formula & symmetry & system & theory & remark & surface energy [J m⁻²] \\
\hline
TiAu$_2$ intermetallic & I4/mmm, tetragonal & (101)-oriented surface, 15.8 Å thick film & SOGGA & doubtful: it includes the strain energy of another functional's geometry & 2.27 \\
Pb5SSe3Te & I4mm & (100) surface, 4.3 Å film & PET-OMat-S (machine-learned potential) & - & 0.16 \\
LaBi$_3$ intermetallic & I4/mmm, tetragonal & (100)-oriented surface, 9.4 Å thick film & PBEsol & - & 0.67 \\
RbTlAu2I4 & I222 & (010) surface, 12.8 Å film & LDA & doubtful: it includes the strain energy of another functional's geometry & 0.13 \\
(101)-oriented α-cristobalite GeO$_2$ surface & - & 8.2 Å thick film & HISS & doubtful: it includes the strain energy of another functional's geometry & 0.73 \\
Ag2Cu4Al & R3m & (11-20) surface, 4.1 Å film & EAM (force field) & - & 1.42 \\
(001)-oriented perovskite CaRuO$_3$ surface & - & 5.3 Å thick film & PBEsol & - & 1.32 \\
(100)-oriented Ba2 Ge2 O1 Y2 surface & I4/mmm, tetragonal & 7.0 Å thick film & PBEsol & - & 1.03 \\
La$_2$Fe$_2$Al$_2$C (lanthanum iron aluminum carbide) & C2/m, monoclinic & (010)-oriented surface, 8.4 Å thick film & LDA & doubtful: it includes the strain energy of another functional's geometry & 1.81 \\
BaGa$_5$ intermetallic & P6/mmm, hexagonal & (11-20)-oriented surface, 9.1 Å thick film & PBEsol & - & 0.65 \\
V$_4$Pt intermetallic & R-3m, rhombohedral & (10-11)-oriented surface, 10.5 Å thick film & WC & doubtful: it includes the strain energy of another functional's geometry & 2.99 \\
WRuGe2 & Fm-3m & (110) surface, 6.5 Å film & PBEsol & - & 1.35 \\
ZrPd$_2$Cu intermetallic & I4/mmm, tetragonal & (100)-oriented surface, 5.9 Å thick film & PBEsol & - & 2.19 \\
ScTaCo$_2$Bi$_2$ intermetallic & Pmn2$_1$, orthorhombic & (100)-oriented surface, 8.6 Å thick film & HSE06 & - & 1.59 \\
CuHfP$_2$ (copper hafnium phosphide) & P4/nmm, tetragonal & (101)-oriented surface, 9.9 Å thick film & HSEsol & doubtful: it includes the strain energy of another functional's geometry & 1.55 \\
Ti$_2$Sn intermetallic & Cmcm, orthorhombic & (001)-oriented surface, 11.1 Å thick film & PBEsol & - & 1.78 \\
Ir$_2$Co$_5$ intermetallic & R-3m, rhombohedral & (11-20)-oriented surface, 3.9 Å thick film & r2SCAN & doubtful: it includes the strain energy of another functional's geometry & 2.58 \\
HfMoN$_2$ (hafnium molybdenum nitride) & P-6m2, hexagonal & (11-20)-oriented surface, 8.8 Å thick film & PET-OMAD-S (machine-learned potential) & - & 2.29 \\
PdAuIn$_2$ intermetallic & Fm-3m, cubic & (110)-oriented surface, 4.7 Å thick film & r2SCAN+rVV10 & - & 0.84 \\
PdAuAg4 & C2/m & (100) surface, 12.8 Å film & r2SCAN+SOC & doubtful: it includes the strain energy of another functional's geometry & 1.11 \\
RhPt2Al3 & P4/mmm & (110) surface, 8.2 Å film & r2SCAN & - & 1.48 \\
RuPdGa$_2$ intermetallic & P4/mmm, tetragonal & (110)-oriented surface, 6.5 Å thick film & r2SCAN+SOC & - & 1.43 \\
VNbO$_4$ (vanadium niobium oxide) & C2/m, monoclinic & (110)-oriented surface, 11.0 Å thick film & r2SCAN & - & 0.86 \\
ZrPt2Si2 & P4/nmm & (100) surface, 3.9 Å film & HSE06 & doubtful: it includes the strain energy of another functional's geometry & 1.68 \\